Computed values

SrTi(PO4)2 (C2/c) by r2SCAN → pressure coefficient of the band gap dE_g/dP 11.6 meV/GPa, computed dE_g/d ln V -0.78 eV, computed dE_g^dir/d ln V -0.37 eV, bulk modulus 67.5 GPa
SrAg2Te2 (P-3m1) by r²SCAN+rVV10 → pressure coefficient of the band gap dE_g/dP 46.9 meV/GPa, computed dE_g/d ln V -2.17 eV, computed dE_g^dir/d ln V -2.17 eV, bulk modulus 46.3 GPa
Sr$_6$Bi$_2$Ga$_{12}$O$_{27}$ (R3) by r2SCAN → pressure coefficient of the band gap dE_g/dP 19.9 meV/GPa, computed dE_g/d ln V -1.63 eV, computed dE_g^dir/d ln V -1.52 eV, bulk modulus 82.3 GPa
ordered FeSe$_{0.5}$S$_{0.5}$ (P4mm) by r²SCAN+rVV10 → pressure coefficient of the band gap dE_g/dP -70.2 meV/GPa, computed dE_g/d ln V 1.79 eV, computed dE_g^dir/d ln V 1.37 eV, logarithmic volume derivative of the magnetic moment 0.20, bulk modulus 25.6 GPa
C8H10FN3O5 (P21) by r²SCAN+rVV10 → pressure coefficient of the band gap dE_g/dP -40.3 meV/GPa, computed dE_g/d ln V 0.66 eV, computed dE_g^dir/d ln V 0.72 eV, bulk modulus 16.4 GPa
cobalt orthosilicate (Co$_2$SiO$_4$) (Fd-3m) by r²SCAN+U → pressure coefficient of the band gap dE_g/dP -10.4 meV/GPa, computed dE_g/d ln V 2.21 eV, computed dE_g^dir/d ln V 2.21 eV, logarithmic volume derivative of the magnetic moment 0.00, bulk modulus 212 GPa; vs experiment: bulk modulus = 210 GPa (spinel, powder, static compression XRD)
SrLaMnFeO$_6$ (Cm) by r²SCAN+U → pressure coefficient of the band gap dE_g/dP 19.0 meV/GPa, computed dE_g/d ln V -3.51 eV, logarithmic volume derivative of the magnetic moment 0.12, bulk modulus 184 GPa
TlC$_6$OF$_5$ (P-1) by r²SCAN+rVV10 → pressure coefficient of the band gap dE_g/dP -10.6 meV/GPa, computed dE_g/d ln V 0.18 eV, computed dE_g^dir/d ln V -0.22 eV, bulk modulus 16.7 GPa
MnSnF4 (P-1) by r²SCAN+U → pressure coefficient of the band gap dE_g/dP -202 meV/GPa, computed dE_g/d ln V 4.75 eV, computed dE_g^dir/d ln V 5.36 eV, logarithmic volume derivative of the magnetic moment 0.03, bulk modulus 23.5 GPa
BaTa2O6 (P4/mmm) by r2SCAN → pressure coefficient of the band gap dE_g/dP 13.8 meV/GPa, computed dE_g/d ln V -2.93 eV, computed dE_g^dir/d ln V -2.24 eV, bulk modulus 213 GPa
C$_{10}$H$_{12}$N$_4$OS (P-1) by r²SCAN+rVV10 → pressure coefficient of the band gap dE_g/dP -162 meV/GPa, computed dE_g/d ln V 2.11 eV, computed dE_g^dir/d ln V 2.06 eV, bulk modulus 13.0 GPa
P$_2$TeS$_8$ (C2/m) by r²SCAN+rVV10 → pressure coefficient of the band gap dE_g/dP -83.7 meV/GPa, computed dE_g/d ln V 0.64 eV, computed dE_g^dir/d ln V 0.23 eV, bulk modulus 7.7 GPa